First-principles data

Compound	System	Method	Remark	Shortest bond from adsorbate C to surface Mo [Å]
3-hexyne adsorbed on Mo(110), with half a layer of O in threefold hollows (2×1)	coverage 0.89 × 10¹⁴ cm⁻², molecular state	vdW-DF2	a bond of the surface opens	2.25